DFT results

Task: estimate the rev-vdW-DF2 result for the surface reaction Rh(C2H4)(CO)2_ads → Rh(CO)2_ads + C2H4_ads over Rh(111) (remark: DFT didn't follow the whole path).
Answer: r(Rh···C) of the scissile bond in the transition structure 2.11 Å, transition-state imaginary-mode wavenumber with immobile slab atoms, sign dropped 177 cm-1, total net Bader charge of the adsorbed species in the TS geometry -0.37 e and ΔE_ZPE‡ for the forward reaction -0.06 eV

Q: What does rev-vdW-DF2 give for the reaction Rh(Cp)* + H* → Rh* + CpH* on Al/Rh-terminated RhAl(110) (remark: the saddle has no imaginary mode on a rigid slab; the saddle is only one stage's, and another may be higher; DFT didn't follow the whole path)?
A: The r(Rh···C) of the scissile bond in the transition structure is 3.56 Å, the TS C···H distance (bond formation) is 1.15 Å, the total net Bader charge of the adsorbed species in the TS geometry is -1.07 e and the ΔE_ZPE‡ for the forward reaction is 0.04 eV.